Simulation summary

trigonal NNbTa [P3m1]
functional: revPBE
density of states within about 0.2 eV of the Fermi energy: 0.407 states/eV per atom
average Fermi velocity: 6.160 10⁵ m/s

hexagonal HfZr [P-6m2], +2% isotropic strain within the (0001) plane
functional: revPBE
density of states within about 0.2 eV of the Fermi energy: 0.891 states/eV per atom
average Fermi velocity: 3.299 10⁵ m/s
strain energy: 9.807 meV atom⁻¹
mean biaxial stress (tension positive): 3.413 GPa

WTi [P21/m]
functional: DFT-PBE
density of states within about 0.2 eV of the Fermi energy: 1.184 states/eV per atom
average Fermi velocity: 3.358 10⁵ m/s

rock-salt GaAs [Fm-3m]
functional: DFT-r2SCAN
density of states within about 0.2 eV of the Fermi energy: 0.530 states/eV per atom
average Fermi velocity: 9.249 10⁵ m/s
energy relative to zinc blende: 418.3 meV atom⁻¹

rhombohedral Hf<sub>3</sub>N<sub>4</sub>V [R-3m], under an applied pressure of 1.5 GPa
functional: vdW-DF-cx
density of states within about 0.2 eV of the Fermi energy: 0.446 states/eV per atom

tetragonal CrN<sub>2</sub>V<sub>2</sub>W [P4mm], with the lattice vectors of Nb<sub>2</sub>WCrN<sub>2</sub>
functional: DFT-PBE
remark: doubtful
density of states within about 0.2 eV of the Fermi energy: 0.687 states/eV per atom

Nb2S3Se [P3m1]
functional: DFT-r2SCAN
density of states within about 0.2 eV of the Fermi energy: 0.853 states/eV per atom

orthorhombic HfNbSi<sub>4</sub> [F222]
functional: DFT (LDA)
density of states within about 0.2 eV of the Fermi energy: 0.229 states/eV per atom